Si3N4 (silicon nitride), N PKA, β-Si3N4 structure, on a threefold axis, bonded to 3 Si, 182-atom cell at 0 K, kicked along [-0.81 1 -0.19 -0.42], 18° from pointing at a bonded neighbour, on a line that passes 0.6 Å from the Si atom 1.6 Å ahead, one trajectory after a recoil of 32.6 eV / RPBE on r2SCAN geometries (remark: not checked against measurements) / potential energy over the perfect crystal's (at the trajectory's highest frame) 24.29 eV
inward diffusion of O at the ferromagnetic Ni(111) surface, O areal density 2.1 nm⁻², from the energetically preferred site in the top 2.15 Å to that 2.15–4.3 Å below the surface / rev-vdW-DF2 + harmonic transition-state theory / log10 of the rate constant in s⁻¹ (200 °C) -5.9 / log10 of the rate constant in s⁻¹ (300 °C) -2.7 / log10 of the rate constant in s⁻¹ (400 °C) -0.4
OH-covered amorphous SiO2 (4.1 nm⁻²), etch step (*O)3Si(OH) + COF2(g) → (*O)3SiF + COF(OH)(g) (COF2 replacing OH), Si site with initial Si–O bond lengths of 1.59, 1.61, 1.64 and 1.65 Å, cell area 1.45 nm² / transition-state theory on r2SCAN+rVV10 (remark: this method missed its lab check on barriers; one patch of a glass that a learned potential made; one site of one small amorphous model; the surface is metastable, as it has a lower form) / log10 of the rate of crossing the barrier in s⁻¹ (from the gas at 1 Torr, per free site, 25 °C) -13.6 / log10 of the rate of crossing the barrier in s⁻¹ (from the gas at 1 Torr, per free site, 250 °C) -7.7 / log10 of the rate of crossing the barrier in s⁻¹ (from the gas at 1 Torr, per free site, 600 °C) -4.5 / log10 of the rate constant of crossing the barrier in s⁻¹ (from the adsorbed state, 25 °C) -10.2 / log10 of the rate constant of crossing the barrier in s⁻¹ (from the adsorbed state, 250 °C) -1.1 / log10 of the rate constant of crossing the barrier in s⁻¹ (from the adsorbed state, 600 °C) 3.7
a free-standing (001) film of 6 cation layers cut from β (C2/m) Ga2O3, indexed on a 12.2 × 3.0 × 5.8 Å cell, 2×1 cell, with 2 H2O taken up on each face per 37 Å² cell / one-shot HSE06 on r2SCAN+rVV10 orbitals and geometries (remark: not checked against measurements; sensitive to the arrangement of H; the k-mesh can miss a band edge) / ionisation energy (mean of both faces) 7.92 eV / electron affinity (mean of both faces) 3.48 eV / calculated band gap (counting any surface states) 4.44 eV
single Cu atom adsorbed on a pseudomorphic Pd bilayer on W(110) / RPBE (remark: not checked against measurements; the added element's arrangement is assumed) / hopping diffusion barrier in the easiest direction 0.408 eV
amorphous TiO2 with 4.1×10¹⁴ OH/cm², reaction O-H* + MoO2Br2 → O-MoOBr2(OH)*, in-plane cell area 1.46 nm², pressure of the gas 10 Pa / transition-state theory on r2SCAN+rVV10 (remark: this method missed its lab check on sticking probabilities; a higher saddle may lie on the way; an unconfirmed saddle; from a constrained structure, not a true saddle; one patch of a glass that a learned potential made; with estimated vibrations) / log10 of the prefactor of the reaction from the adsorbed state in s⁻¹ (250 °C) 12.9 / log10 of the rate constant of the reaction from the adsorbed state in s⁻¹ (250 °C) 4.2
wurtzite gallium nitride, Mn_{Ga} defect, q = -1, S = 5/2, without phonon–carrier scattering, n_def = 1×10²⁰ cm⁻³ / PBEsol (partly with r2SCAN force constants) + T-matrix and Boltzmann transport (remark: the same calculation in r2SCAN missed its lab check on dopants that give free carriers; the defect's scattering is probably a little low; leaves out scattering by the defect's spin or reorientation) / lattice thermal conductivity at 300 K (perpendicular to c) 157 W/(m K) / lattice thermal conductivity at 300 K (along c) 157 W/(m K)
polar orthorhombic (Pca21) Hf0.5Zr0.5O2, (111) layer biaxially strained by -1%, one Hf16Zr16O64 quasirandom cell, no configurational averaging / r2SCAN+rVV10 / volume per cation site 33.11 Å³ / mean polar displacement of the anions from their fluorite sites 0.295 Å / mean in-plane stress (positive if tensile) -4.1 GPa
low-density non-crystalline InGaZnO4 (mass density 5.24 g/cm³), Zn atom (neighbours O at 1.92, 1.95 and 2.34 Å; H at 1.64 Å; nearest metal Zn at 2.64 Å; 1.64 Å from the defect) at interstitial H (charge -1; as H on metal; nearest metals Zn at 1.6 Å, Zn at 1.8 Å, Zn at 3.3 Å, Ga at 3.4 Å and Ga at 3.7 Å) / r2SCAN (remark: such values missed their lab check; a learned potential made the glass; usually not the lowest form at this charge) / quadrupole coupling C_Q of ⁶⁷Zn 38.0 MHz / field-gradient asymmetry η 0.29
the reaction CH2CH2OH* → CHCH2OH* + H* on Co(0001) / harmonic transition-state theory on rev-vdW-DF2 (remark: this method missed its lab check on barriers) / log10 of the forward rate constant in s⁻¹ (200 °C) 10.0 / log10 of the forward rate constant in s⁻¹ (300 °C) 10.6 / log10 of the forward rate constant in s⁻¹ (400 °C) 11.0 / log10 of the backward rate constant in s⁻¹ (300 °C, per site at unit coverages) 7.8
amorphous HfO2 with 6.7×10¹⁴ OH/cm², MoO2Cl2 adsorbed on a full inhibitor layer of butylphosphonic acid (bound by BuPO3H2 + OH* → PC4H10O3* + H2O; 3.3 per nm²), less one molecule per cell,, 1.19 nm² of surface per supercell / r2SCAN+rVV10 (remark: one patch of a glass that a learned potential made) / shortest distance from the molecule's Cl to an inhibitor's H 2.14 Å / shortest distance from the molecule's Mo to the surface's O 2.49 Å / shortest distance from the molecule's Mo to an inhibitor's O 2.18 Å / height of the precursor's Mo above the undisturbed layer's top heavy atom -2.3 Å / net Bader charge of the adsorbed molecule -0.11 e
otherwise H-covered Si(001)-2×1, with one C atom in the nearest like top site that isn't bonded to the site, reaction Ge2H6(g) → GeH3* + GeH3* (dissociative adsorption) at the two atoms of one dimer (bare Si and bare Si), 2.36 nm² cell / transition-state theory on HSE06-D3(BJ)//r2SCAN+rVV10 with a ωB97M-V cluster correction (remark: r2SCAN+rVV10 missed its lab check on barriers; a lower path may exist) / log10 of the rate constant of crossing the barrier in s⁻¹ (from the adsorbed state, 800 °C) 9.3 / log10 of the rate constant of crossing the barrier in s⁻¹ (from the adsorbed state, 1000 °C) 9.9
C_O+H near the a-SiO2/a-InGaZnO4 interface (model 2), at a depth of 1.7 Å in amorphous SiO2 from interface 1 / HSE06 (remark: one site in one model) / net spin moment (charge state +1) 0.00 μB
amorphous oxide with a metal composition of In:Ga:Zn = 4:2:3, Zn atom (bonded to 4 O at 1.93 to 2.01 Å), defect-free quenched configuration #2 / r2SCAN with semicore states (remark: such values missed their lab check; a learned potential made the glass) / quadrupole coupling C_Q of ⁶⁷Zn -18.2 MHz
F interstitial in an amorphous Ga-Zn mixed oxide (Ga:Zn = 5:1 by moles of metal), at a site where it rests at charge -1 as a fluoride ion, with F bonded to Ga at 1.87 Å, Fermi level at the conduction band minimum, against ½F2 / HSE06 (relaxed in HSE06) (remark: a learned potential made the glass; not checked against measurements; one site in one model) / formation energy (charge -1) -3.58 eV
Si3Ge in the P-4m2 structure with 6.25% substitution of Ge by Bi (7.5×10²⁰ cm⁻³), periodically doped ordered alloy, neutral impurities, r2SCAN cell parameters from before doping, excluding SOC / LAK on r2SCAN geometries (remark: the same calculation in HSE06 missed its lab check) / optical effective mass along c (undoped host with as many electrons in rigid bands) 0.439 m_e / optical effective mass perpendicular to c (undoped host with as many electrons in rigid bands) 0.465 m_e
reaction Ir(acac)(CO)2(g) + AlH(CH3)2(g) → IrAl(s) + CH3C(O)CHCCH2(g) + 1/3 CH3CCH(g) + 3 CO(g) + 10/3 H2(g), acac: acetylacetonate / r2SCAN+rVV10//rev-vdW-DF2 (remark: this method missed its lab check, putting depositions too far uphill) / electronic reaction energy 4.10 eV / reaction free energy with each gas at 1 bar (200 °C) -0.17 eV / reaction free energy with each gas at 1 bar (300 °C) -0.91 eV / reaction free energy with each gas at 1 bar (400 °C) -1.65 eV
amorphous oxide with a metal composition of In:Ga:Zn = 1:1:4, O atom (bonded to 1 In, 1 Ga and 2 Zn; 2.90 Å from the defect) at interstitial H (charge +1; as a hydroxyl; nearest metals Zn at 2.3 Å, Ga at 2.5 Å, Zn at 2.5 Å, In at 2.6 Å and Zn at 2.9 Å) / HSE06 on r2SCAN geometries (remark: such values missed their lab check; a learned potential made the glass; includes a lasting rearrangement of the glass) / quadrupole coupling C_Q of ¹⁷O -3.26 MHz
amorphous indium gallium oxide with an atomic In:Ga ratio of 3:1, In atom (bonded to 6 O; 2.49 Å from the defect) at interstitial H (charge -1; as a hydroxyl; nearest metals In at 2.5 Å, In at 2.5 Å, In at 2.8 Å, In at 3.0 Å and In at 3.1 Å) / r2SCAN (remark: such values missed their lab check, which had only other elements; a learned potential made the glass; it may ionize in a larger cell; metals trap two of the electrons, and in HSE06 such forms are almost never as stable as charge +1; includes a lasting rearrangement of the glass) / quadrupole coupling C_Q of ¹¹⁵In -199 MHz / field-gradient asymmetry η 0.64
polar orthorhombic (Pca21) ZrO2 with Y on 6.25% of the cation sites, Si on 3.12% of the cation sites and compensating vacancies on 1.56% of the O sites, stress-free, one quasi-random Zr29Y2SiO63 cell / LDA (remark: not checked against measurements) / Hill bulk modulus 213 GPa / Hill shear modulus 91 GPa
gaseous TeCl2, name: tellurium dichloride / ωB97M-V//ωB97X-D3(BJ) (remark: not checked against measurements) / vertical ionization energy 8.88 eV / adiabatic ionization energy 8.81 eV / vertical electron affinity 0.86 eV / anion vertical detachment energy 3.82 eV
rutile TiO2 codoped with 2 Zn_Ti and 4 Ta_Ti per 12 f.u., lowest arrangement found, stress-free, space group Cmm2, the ideal rutile cell's axes a ≤ b, single domain at 0 K and fixed strain / r2SCAN+rVV10 with PBEsol's Born charges and ε∞ (remark: this method missed its lab check; undoped rutile TiO2 comes out much too soft) / permittivity between fields of ±1 MV/cm (along b) 78.2 / polarization induced by 1 MV/cm (along b) 6.84 μC/cm² / energy density stored at 1 MV/cm (along b) 3.37 J/cm³
gas-phase dissociative ionization e⁻ + FeCpH → FeCp + H⁺ + 2 e⁻ / ωB97M-V//ωB97X-D3(BJ) (remark: not checked against measurements; a ground state's spin is unsure) / thermochemical threshold energy at 0 K 16.73 eV
gas-phase dissociation RhCp(NH3) → Rh(NH3) + Cp / PBE0-D3(BJ)//ωB97X-D3(BJ) (remark: not checked against measurements) / bond dissociation energy at 0 K 3.36 eV
monoclinic (P21/c) HfO2 with Y on 12.5% and Ti on 6.25% of cation sites and compensating vacancies on 3.12% of O sites, stress-free, Hf26Y4Ti2O62 SQS supercell, one configuration / r2SCAN+rVV10 / mean Born effective charge of Y 3.97 e / mean Born effective charge of Hf 5.09 e / mean Born effective charge of Ti 4.77 e / mean Born effective charge of O -2.54 e
single Y atom on free-standing ML 1T-TiS2 with a top-bottom S vacancy pair at the shortest possible separation / HSE06+rVV10 on r2SCAN+rVV10 geometries (remark: not checked against measurements; the empty opening is metastable; assumes that the spin changes freely) / barrier to pass through the sheet from where it lands 1.04 eV / barrier to pass through the sheet from its deepest site 1.04 eV
dissociation of adsorbed RuO2 into adsorbed RuO and O on Si-precovered Ru(0001) (15.7 Si atoms per nm²), slab area 1.02 × 10⁻¹⁴ cm² per cell / harmonic transition-state theory on rev-vdW-DF2 (remark: this method missed its lab check on clean surfaces' barriers; the layer is metastable; no saddle was found on the path) / log10 of the forward rate constant in s⁻¹ (200 °C) 12.7 / log10 of the forward rate constant in s⁻¹ (300 °C) 12.9 / log10 of the forward rate constant in s⁻¹ (400 °C) 13.1 / log10 of the backward rate constant in s⁻¹ (300 °C, per site at unit coverages) 9.7 / log10 of the reaction probability per collision from the gas (300 °C) 0.0
O-covered TiN(111) (1 ML O in the sites the next N layer would occupy), 1/3 of the O carrying H, reaction O-H* + MoCp2H2 → O-MoH2(C5H5)* + CpH (MoCp2H2 = bis(cyclopentadienyl)dihydridomolybdenum), in-plane cell area 0.93 nm², pressure of the gas 10 Pa / transition-state theory on rev-vdW-DF2//r2SCAN+rVV10 (remark: this method missed its lab check on sticking probabilities; a higher saddle may lie on the way; a lower path may exist; with estimated vibrations) / log10 of the net rate per site in s⁻¹, ignoring competing reactions (150 °C) -18.8 / log10 of the net rate per site in s⁻¹, ignoring competing reactions (250 °C) -15.4 / log10 of the net rate per site in s⁻¹, ignoring competing reactions (350 °C) -13.0 / log10 of the net rate per site in s⁻¹, ignoring competing reactions (450 °C) -11.3
monoclinic (P21/c) HfO2 with Lu on 6.25% of the cation sites and Ta on 6.25% of the cation sites, stress-free, one quasi-random Hf28Lu2Ta2O64 cell / r2SCAN+rVV10 / mean Born effective charge of Lu 3.86 e / mean Born effective charge of Hf 5.15 e / mean Born effective charge of Ta 6.20 e / mean Born effective charge of O -2.57 e
amorphous In-Ga-Zn oxide (In:Ga:Zn = 3:1:2), O atom (bonded to 3 In and 1 Zn at 2.09 to 2.36 Å), defect-free, quenched sample 4 / LAK on r2SCAN geometries (remark: such values missed their lab check; a learned potential made the glass) / quadrupole coupling C_Q of ¹⁷O 3.35 MHz
amorphous In-Ga-Zn oxide (In:Ga:Zn = 1:3:2), O atom (bonded to 1 In, 1 Ga and 1 Zn; 2.86 Å from the defect) at an O vacancy (charge 0; the missing O was bonded to 3 Ga; nearest metals Ga at 1.4 Å, Ga at 1.6 Å, Ga at 3.3 Å, Zn at 3.3 Å and Zn at 3.3 Å) / r2SCAN (remark: such values missed their lab check; a learned potential made the glass) / quadrupole coupling C_Q of ¹⁷O 3.93 MHz / field-gradient asymmetry η 0.72
reaction with liquid water that breaks the Zr–N bond in a Zr(OH)3-NH2 cluster representing the oxidized surface of zirconium nitride, extra explicit H2O: 3, medium: pure water, reaction: hydrolysis / ωB97M-V/C-PCM//B3LYP-D4 (remark: this method missed its lab check; the change with temperature is unreliable; the metal has fewer neighbors than in many solids, so may react far more easily than its film; the metal may hold too few waters; ωB97M-V's barriers on metals are below measured ones) / log10 of the Eyring rate per bond in s⁻¹ (80 °C, in pure water) 4.8 / log10 of the Eyring rate per bond in s⁻¹ (160 °C, in pure water) 6.2